Simulation summary

Crystal & Method & DFT energy gap difference (PbFCl-type minus starting phase) [eV] & ΔV/V$_{0}$ (original phase → PbFCl-type) [%] \\
\hline
half-Heusler ScRhTe & the relaxation of a second structure type (r2SCAN) & -0.84 & -4.7 \\